First-principles data

* FeMn3 (space group Cmmm): r2SCAN + spin-orbit coupling m_orb(Fe) for M ∥ c 0.048 μB, local orbital moment on Fe for spin quantisation along the a axis 0.046 μB
* As4La2Pd3Ti (space group P-4m2): r2SCAN + spin-orbit coupling m_orb(La) for M ∥ c -0.007 μB, local orbital moment on La for spin quantisation along the a axis -0.007 μB, local orbital moment on Ti for spin quantisation along the a axis -0.033 μB
* Ca3Li4Mn2N6 (space group C2/m): r2SCAN + spin-orbit coupling local orbital moment on Mn with [−0.89 −0.04 1] as the spin quantisation axis -0.018 μB, local orbital moment on Mn with [−0.02 1 0.09] as the spin quantisation axis 0.001 μB
* CrNi2Pt (space group I-4m2): r2SCAN + spin-orbit coupling m_orb(Cr) for M ∥ c 0.021 μB, m_orb(Pt) for M ∥ c 0.019 μB, local orbital moment on Pt for spin quantisation along the a axis 0.009 μB
* MnRu2Ti (space group Fm-3m): r2SCAN + spin-orbit coupling Mn orbital moment for magnetization along [1 1 −1] 0.026 μB, Ru orbital moment for magnetization along [1 1 −1] 0.003 μB, Mn orbital moment for magnetization along [1 −1 0] 0.027 μB, Ru orbital moment for magnetization along [1 −1 0] -0.001 μB
* VMoPt6 (space group C2/m): r2SCAN + spin-orbit coupling local orbital moment on V with [−0.16 1 0.16] as the spin quantisation axis 0.058 μB, local orbital moment on V with [1 0.43 0.77] as the spin quantisation axis 0.065 μB
* BaCrF4 (space group C2/m): r2SCAN + spin-orbit coupling local orbital moment on Cr with [1 0 −0.72] as the spin quantisation axis -0.031 μB, m_orb(Cr) for M ∥ b -0.010 μB
* MnZn2 (space group I4/mmm): r2SCAN + spin-orbit coupling m_orb(Mn) for M ∥ c 0.006 μB, local orbital moment on Mn for spin quantisation along the a axis 0.009 μB
* Ta2FeRh (space group P4/mmm): r2SCAN + spin-orbit coupling m_orb(Ta) for M ∥ c 0.007 μB, m_orb(Rh) for M ∥ c 0.007 μB, local orbital moment on Ta for spin quantisation along the a axis 0.013 μB, local orbital moment on Rh for spin quantisation along the a axis 0.016 μB
* Co3GeY2 (space group P6_3/mmc): r2SCAN + spin-orbit coupling local orbital moment on Y for spin quantisation along the a axis -0.016 μB
* As2FeSc6 (space group P-62m): r2SCAN + spin-orbit coupling m_orb(Fe) for M ∥ c 0.038 μB, local orbital moment on Fe for spin quantisation along the a axis 0.040 μB
* F6FeRh (space group P-31c): r2SCAN + spin-orbit coupling m_orb(Fe) for M ∥ c 0.021 μB, Fe orbital moment for magnetization along [1 −1 0] 0.022 μB
* AlFeNiZr (space group F-43m): r2SCAN + spin-orbit coupling m_orb(Fe) for M ∥ c 0.033 μB, local orbital moment on Fe for spin quantisation along the a axis 0.035 μB
* CrMgRh2 (space group Fm-3m): r2SCAN + spin-orbit coupling m_orb(Cr) for M ∥ c -0.003 μB, local orbital moment on Cr for spin quantisation along the a axis 0.001 μB
* GeMnNi5 (space group P4/mmm): r2SCAN + spin-orbit coupling m_orb(Mn) for M ∥ c 0.016 μB, local orbital moment on Mn for spin quantisation along the a axis 0.016 μB
* Bi2MnSe4 (space group C2/m): r2SCAN + spin-orbit coupling m_orb(Mn) for M ∥ b 0.015 μB, Bi orbital moment for magnetization along [2 0 −3] -0.003 μB, Mn orbital moment for magnetization along [2 0 −3] 0.016 μB
* NiSe4V (space group P2/m): r2SCAN + spin-orbit coupling local orbital moment on Ni with [−0.47 0 1] as the spin quantisation axis 0.023 μB, local orbital moment on V with [−0.47 0 1] as the spin quantisation axis -0.029 μB, local orbital moment on Ni with [1 0 0.64] as the spin quantisation axis 0.014 μB, local orbital moment on V with [1 0 0.64] as the spin quantisation axis -0.028 μB
* F2MnS2Sr2 (space group P-4m2): r2SCAN + spin-orbit coupling m_orb(Mn) for M ∥ c 0.006 μB, local orbital moment on Mn for spin quantisation along the a axis 0.006 μB
* Au2CoSc8 (space group C2/m): r2SCAN + spin-orbit coupling local orbital moment on Co with [0.10 0 1] as the spin quantisation axis 0.048 μB
* Ga2Rh4ScV (space group P4/mmm): r2SCAN + spin-orbit coupling local orbital moment on V for spin quantisation along the a axis -0.021 μB, local orbital moment on Rh for spin quantisation along the a axis -0.004 μB
* MnIrGe (space group P-62m): r2SCAN + spin-orbit coupling m_orb(Mn) for M ∥ c 0.045 μB
* CrO8Se2Tl (space group P-3): r2SCAN + spin-orbit coupling local orbital moment on Cr with [−0.08 0.08 1] as the spin quantisation axis -0.028 μB, local orbital moment on Cr with [1 0.03 0.04] as the spin quantisation axis -0.027 μB
* GdLiTe2 (space group R-3m): r2SCAN + spin-orbit coupling local orbital moment on Gd with [0.36 0.72 1] as the spin quantisation axis 0.022 μB
* CCo2CrZn (space group P4/mmm): r2SCAN + spin-orbit coupling m_orb(Cr) for M ∥ c -0.005 μB, m_orb(Zn) for M ∥ c -0.002 μB, local orbital moment on Cr for spin quantisation along the a axis 0.010 μB